1. In3GaSe2S2 in R3m: r2SCAN+rVV10 computed lowest direct bandgap 1.087 eV